Calculated properties

r²SCAN with the gap of HSE06, with independent particles gives lutetium aluminum oxide (Lu3AlO6) [Ia-3, no. 206] a highest principal long-wave refractive index of 1.92 and an energy of the single oscillator that stands for its dispersion of 10.7 eV.
r²SCAN predicts that the (10-17) facet of ordered Ga0.2Al0.8 [R-3m, no. 166] has a surface energy of 0.81 J/m².